HgPb2S2Cl2 [C2/m], +2% (001) biaxial strain
functional: SG4
calculated smallest direct gap: 2.330 eV

Fe2B3 [Cmcm]
functional: r²SCAN
mass per unit volume: 6.144 g/cm^3
average distance from each atom to its closest neighbor: 1.908 Å
lattice parameter along the a axis: 2.959 Å
b-axis lattice constant: 17.82 Å
lattice parameter c: 2.955 Å
avg. 1NN shell distance (Fe site): 2.225 Å

Ni3Co4Fe [Pmm2]
functional: SevenNet-0 (machine-learned potential)
min. optical phonon freq. at Γ (imag. as negative): 63.85 1/cm

Mg3Pb3SSe5 [P3m1]
functional: TPSS
orientationally averaged effective hole mass (harmonic average): 0.271 mₑ

Hf8NiGe3 [P422]
functional: TM
calculated bandgap energy: 0.0 eV

Al4Pd5Mg [P4/mmm]
functional: PBEsol
volume per atom: 14 Å^3/atom

Ba2Au4Zn3Ga [P-4m2], +1.5% biaxial strain in the (001) plane
functional: r²SCAN
remark: doubtful
E_strained − E_unstrained: 1.693 meV atom⁻¹

tetrafluorosilane [C2/c]
functional: evGW0@PBEsol
calculated bandgap energy: 13.6 eV

Al2Ir [Fm-3m]
functional: LDA
volume per atom: 16 Å^3/atom

Rh6NiPt [Cmmm]
functional: MACE-MPA-0 (machine-learned potential)
heat of formation: 0.0 eV/atom

Pd2NpSi2 [I4/mmm], +2.4% (110) biaxial strain
functional: HSE06
remark: not the ground state
average DOS within approximately ±0.2 eV of the Fermi level: 0.441 states/eV per atom
spin polarization ratio near the Fermi energy: 3.92 %
E_strained − E_unstrained: 10.60 meV atom⁻¹
mean in-plane stress σ_∥ (positive = tensile): 3.822 GPa

GaZnCuSe3 [Cc]
functional: PET-OMat-S (machine-learned potential)
transverse wave speed c_T in a polycrystalline solid: 2.275 km/s
Θ_D (elastic): 266.0 K